DFT results

sapphire (aluminum(III) oxide), pair made of a Ca atom occupying an Al lattice site and a H interstitial defect, charge -1, spin 1/2, about C1 symmetry, nucleus: O with 4 Al at 1.86 to 1.98 Å and 1 H at 2.06 Å, 2.06 Å from the atom with the most spin, the lower in isotropic coupling's size of 2 such
functional: hybrid DFT (HSE06)
remark: this charge is never the stable one
¹⁷O HFC principal value A_ii (lowest in magnitude): -28.0 MHz
principal component of A(¹⁷O) with the second-largest magnitude: -28.1 MHz
largest-magnitude principal value of the ¹⁷O hyperfine tensor: -54.7 MHz
core-polarisation term of the isotropic ¹⁷O HFCC: 6.52 MHz

monoclinic HfO2 (space group P21/c), Ba on Hf's site next to a vacancy of O, charge +1, spin 1/2, on the O site with 3 Hf at a mean 2.08 Å, about C1 symmetry, nucleus: O with 3 Hf at 2.05 to 2.18 Å and 1 O at 2.31 Å, 2.31 Å from the atom with the most spin
functional: hybrid DFT (HSE06)
remark: this charge is never the stable one
¹⁷O HFC principal value A_ii (lowest in magnitude): -1.44 MHz
principal component of A(¹⁷O) with the second-largest magnitude: -2.26 MHz
largest-magnitude principal value of the ¹⁷O hyperfine tensor: -117 MHz
core-polarisation term of the isotropic ¹⁷O HFCC: 32.7 MHz